Computed values

crystal  symmetry  case  theory  remark  result
(NO2)TaF6  Cmmm  (101) surface  r²SCAN+rVV10  -  γ<sub>surf</sub> 0.3 J/m2
SrAs<sub>2</sub>P  P-1  temperature: 300  Boltzmann equation in r²SCAN  without scattering by electrons; metallic, and in good metals electrons carry most of the heat; the lattice part leaves out scattering by electrons, so may be too high  average lattice thermal conductivity at 300 K (r2SCAN) 2.77 W/(m K); smallest eigenvalue of the κ<sub>L</sub> tensor at 300 K (r2SCAN-BTE) 1.96 W/(m K); r2SCAN Boltzmann-transport lattice thermal conductivity anisotropy (highest/lowest direction) at 300 K 1.93
Ca<sub>3</sub>Zn<sub>4</sub>Ge<sub>4</sub>  Immm  wavelength: 920, thickness: 10  r²SCAN, for the best-conducting or the mean polarisation  above a zero of ε1 at 0.67 eV that is too damped to count  ħω_p of the lowest plasmon (most conductive polarisation or polarisation average) 14.56 eV
Al<sub>3</sub>BP<sub>4</sub>  P-43m  -  r²SCAN  -  enthalpy of formation -0.5 eV atom⁻¹